Computed values

Task: estimate the DFT-r2SCAN result for TaMoCo4Al2 in P4/mmm (+0.75% biaxial strain in the (001) plane).
Answer: net spin moment 0.62 μ_B/atom